Computed values

Compound  Symmetry  System  Functional  Remark  Result
RbBa$_{2}$SbO  P4/mmm  -  MS1  -  computed band gap 0.49 eV
Sc$_{2}$CdO$_{4}$  R3m  -  r2SCAN meta-GGA  -  lowest optical phonon at the zone centre (negative if imaginary) 64.56 cm⁻¹; mean electronic relative permittivity 4.323; long-wavelength refractive index (mean over directions) 2.079; birefringence (extraordinary less ordinary index) 0.011
TaNi$_{4}$Al$_{5}$  P4/mmm  -  r2SCAN meta-GGA  -  density of states within about 0.2 eV of the Fermi level 0.370 states/eV per atom
InAlWO6  P-31c  +1% biaxial strain in the (0001) plane  DFT (PBEsol)  -  lowest optical phonon at the zone centre (negative if imaginary) 101.0 cm⁻¹; mean electronic relative permittivity 5.137; long-wavelength refractive index (mean over directions) 2.266; birefringence (extraordinary less ordinary index) -0.131
InB$_{3}$N$_{4}$  P$\bar{4}$3m  -  SevenNet-0 (machine-learned potential)  -  Vickers hardness (empirical estimate) 13.66 GPa; longitudinal speed of sound in a polycrystal 9.262 km/s; transverse speed of sound in a polycrystal 4.194 km/s; elastic Debye temperature 698.0 K
Hg2Be4S3Se3  P3m1  -  DFT (PBEsol)  -  lowest optical phonon at the zone centre (negative if imaginary) 24.69 cm⁻¹
PdO2F  C2221  -  DFT-LDA  -  lowest optical phonon at the zone centre (negative if imaginary) 134.4 cm⁻¹
Zn$_{2}$SSe  R3m  +2% biaxial strain in the (0001) plane, other dimensions held  Stillinger-Weber (force field)  -  energy relative to the unstrained cell 9.453 meV/atom; mean in-plane stress, positive in tension 3.391 GPa
V2Al  Cmcm  -  PET-OMat-S (machine-learned potential)  -  shear modulus (Hill average) 46.25 GPa; Young's modulus (Hill average) 125.8 GPa; Poisson's ratio (Hill average) 0.360; longitudinal speed of sound in a polycrystal 6.446 km/s; transverse speed of sound in a polycrystal 3.018 km/s; elastic Debye temperature 419.2 K
LiFeHf$_{2}$O$_{6}$  R3  -  Hartree-Fock  -  volume 11.7 Å³ per atom
IrRhPt$_{10}$  C2/m  +1.5% biaxial strain in the (001) plane  r2SCAN meta-GGA  without LO-TO splitting  top optical phonon 197 cm⁻¹
C$_{2}$H$_{2}$O$_{4}$  P2$_{1}$/c  at 2 GPa  rVV10  without LO-TO splitting  top optical phonon 2750 cm⁻¹
IrRhIn2  Pmmm  -  r²SCAN+SOC  -  volume 16.6 Å³ per atom
Ag$_{5}$Cu$_{3}$  P4/mmm  -  PET-OMat-S (machine-learned potential)  -  lowest optical phonon at the zone centre (negative if imaginary) 46.37 cm⁻¹
chalcopyrite CuAlS$_{2}$  -  -  r2SCAN meta-GGA  -  energy of formation -0.99 eV per atom
Au2SnInSb  P3m1  -  DFT (PBEsol)  -  bulk modulus 75 GPa